amorphous In-Ga-Zn-O (In:Ga:Zn = 1:4:1), O atom (bonded to 3 Ga at 1.86 to 1.88 Å) (the lower in coupling of 2 such), pristine, quenched model 4 | r2SCAN with semicore states (remark: such values missed their lab check; a learned potential made the glass) | C_Q (e²qQ/h) of ¹⁷O: 4.86 MHz
a-GaZnO (Ga:Zn = 5:1), O atom (bonded to 2 Ga and 1 Zn; 3.93 Å from the defect) at an O vacancy (charge 0; the missing O was bonded to 3 Ga; nearest metals Ga at 1.6 Å, Ga at 1.6 Å, Ga at 2.9 Å, Zn at 3.7 Å and Ga at 3.7 Å) | r2SCAN (remark: such values missed their lab check; a learned potential made the glass) | C_Q (e²qQ/h) of ¹⁷O: 5.55 MHz | quadrupolar asymmetry parameter η_Q: 0.65
amorphous In-Ga oxide (In:Ga = 2:1), O atom (bonded to 2 In and 1 Ga; 3.16 Å from the defect) at an O vacancy (charge 0; the missing O was bonded to 1 In and 2 Ga; nearest metals Ga at 1.7 Å, Ga at 2.0 Å, In at 2.4 Å, In at 2.9 Å and Ga at 3.7 Å) | HSE06 on r2SCAN geometries (remark: such values missed their lab check; a learned potential made the glass; it may ionize in a larger cell) | C_Q (e²qQ/h) of ¹⁷O: 4.13 MHz
amorphous In-Ga-Zn-O (In:Ga:Zn = 10:1:1), O atom (bonded to 2 In and 1 Zn; 3.44 Å from the defect) at an O vacancy with one H 2.5 Å away (charge -1; as H on metal; the missing O was bonded to 3 In and 1 Ga; the metals nearest to the vacant site are Ga at 1.6 Å, In at 2.1 Å, In at 2.2 Å, In at 2.4 Å and In at 3.6 Å) | HSE06 on r2SCAN geometries (remark: such values missed their lab check; a learned potential made the glass; the structure isn't a minimum in HSE06; metals trap two of the electrons, and in HSE06 such forms are almost never as stable as charge +1) | C_Q (e²qQ/h) of ¹⁷O: 3.91 MHz
a-InZnO (In:Zn = 2:1), O atom (bonded to 4 In; 3.02 Å from the defect) at interstitial H (charge -1; as H on metal; nearest metals Zn at 1.6 Å, Zn at 1.7 Å, In at 2.9 Å, In at 3.3 Å and Zn at 3.6 Å) | r2SCAN (remark: such values missed their lab check; a learned potential made the glass; usually not the lowest form at this charge; includes a lasting rearrangement of the glass) | C_Q (e²qQ/h) of ¹⁷O: -2.71 MHz | quadrupolar asymmetry parameter η_Q: 0.68
amorphous In-Ga-Zn-O (In:Ga:Zn = 2:3:1), O atom (bonded to 1 Ga and 2 Zn; 2.67 Å from the defect) at an O vacancy holding two H (charge 0; as two H on metals; the missing O was bonded to 2 In and 1 Ga; nearest metals Ga at 1.8 Å, In at 2.1 Å, In at 2.5 Å, Ga at 3.0 Å and Zn at 3.0 Å) | HSE06 on r2SCAN geometries (remark: such values missed their lab check; a learned potential made the glass) | C_Q (e²qQ/h) of ¹⁷O: 5.99 MHz
InGaZnO₄ (amorphous), O atom (bonded to 3 In and 1 Ga; 3.87 Å from the defect) at interstitial H (charge +1; as a hydroxyl; nearest metals In at 2.5 Å, Zn at 2.5 Å, Zn at 2.5 Å, Ga at 2.8 Å and Zn at 3.1 Å) | HSE06 on r2SCAN geometries (remark: such values missed their lab check; a learned potential made the glass) | C_Q (e²qQ/h) of ¹⁷O: 2.00 MHz
a-InZnO (In:Zn = 5:1), O atom (bonded to 4 In at 2.06 to 2.45 Å), pristine, quenched model 3 | r2SCAN with semicore states (remark: such values missed their lab check; a learned potential made the glass) | C_Q (e²qQ/h) of ¹⁷O: 2.30 MHz
amorphous In-Ga-Zn-O (In:Ga:Zn = 4:1:1), O atom (bonded to 2 In and 1 Ga; 3.48 Å from the defect) at interstitial H (charge +1; as a hydroxyl; nearest metals Ga at 2.3 Å, Ga at 2.6 Å, In at 2.7 Å, Zn at 3.2 Å and In at 3.2 Å) | HSE06 on r2SCAN geometries (remark: such values missed their lab check; a learned potential made the glass) | C_Q (e²qQ/h) of ¹⁷O: 6.05 MHz
amorphous In-Ga-Zn-O (In:Ga:Zn = 3:2:1), O atom (bonded to 2 In and 2 Ga; 3.96 Å from the defect) at an O vacancy holding one H (charge +1; as H on metal; the missing O was bonded to 2 In and 1 Ga; nearest metals In at 1.9 Å, In at 2.1 Å, Ga at 2.7 Å, Ga at 3.1 Å and Ga at 3.4 Å) | r2SCAN (remark: such values missed their lab check; a learned potential made the glass) | C_Q (e²qQ/h) of ¹⁷O: -2.19 MHz | quadrupolar asymmetry parameter η_Q: 0.66
amorphous In-Ga-Zn oxide (In:Ga:Zn = 3:1:1), O atom (bonded to 2 In and 2 Zn; 3.31 Å from the defect) at an O vacancy (charge +2; the missing O was bonded to 3 In and 1 Zn; nearest metals In at 2.5 Å, In at 2.6 Å, Zn at 2.7 Å, In at 2.9 Å and In at 3.4 Å) | HSE06 on r2SCAN geometries (remark: such values missed their lab check; a learned potential made the glass; the sign means little, as η is near 1) | C_Q (e²qQ/h) of ¹⁷O: -2.12 MHz
a-InGaO (In:Ga = 1:5), O atom (bonded to 3 Ga; 3.07 Å from the defect) at an O vacancy holding one H (charge -1; as H on metal; the missing O was bonded to 1 In and 2 Ga; nearest metals In at 1.8 Å, Ga at 2.0 Å, Ga at 2.2 Å, Ga at 3.3 Å and Ga at 3.5 Å) | r2SCAN (remark: such values missed their lab check; a learned potential made the glass; metals trap two of the electrons, and in HSE06 such forms are almost never as stable as charge +1) | C_Q (e²qQ/h) of ¹⁷O: 5.08 MHz | quadrupolar asymmetry parameter η_Q: 0.31
a-InZnO (In:Zn = 1:5), O atom (bonded to 4 Zn; 3.24 Å from the defect) at interstitial H (charge -1; as H on metal; nearest metals Zn at 1.7 Å, Zn at 1.8 Å, Zn at 2.2 Å, Zn at 2.7 Å and Zn at 2.7 Å) | LAK on r2SCAN geometries (remark: such values missed their lab check; a learned potential made the glass; usually not the lowest form at this charge) | C_Q (e²qQ/h) of ¹⁷O: -1.60 MHz
amorphous In-Ga-Zn-O (In:Ga:Zn = 2:1:3), O atom (bonded to 1 In, 1 Ga and 1 Zn at 1.86 to 2.15 Å), pristine, quenched model 6 | LAK on r2SCAN geometries (remark: such values missed their lab check; a learned potential made the glass) | C_Q (e²qQ/h) of ¹⁷O: 4.84 MHz
amorphous In-Zn oxide (In:Zn = 1:2), O atom (bonded to 1 In and 3 Zn; 2.91 Å from the defect) at an O vacancy holding one H (charge +1; as H on metal; the missing O was bonded to 3 In and 2 Zn; nearest metals Zn at 1.9 Å, In at 2.1 Å, In at 2.5 Å, In at 2.7 Å and Zn at 2.7 Å) | HSE06 on r2SCAN geometries (remark: such values missed their lab check; a learned potential made the glass) | C_Q (e²qQ/h) of ¹⁷O: -1.60 MHz
amorphous In-Ga-Zn oxide (In:Ga:Zn = 2:1:2), O atom (bonded to 3 In and 1 Zn; 2.52 Å from the defect) at interstitial H (charge -1; as H on metal; nearest metals In at 1.8 Å, In at 2.2 Å, Ga at 2.7 Å, Zn at 2.8 Å and Ga at 2.9 Å) | LAK on r2SCAN geometries (remark: such values missed their lab check; a learned potential made the glass; usually not the lowest form at this charge; the sign means little, as η is near 1) | C_Q (e²qQ/h) of ¹⁷O: -1.62 MHz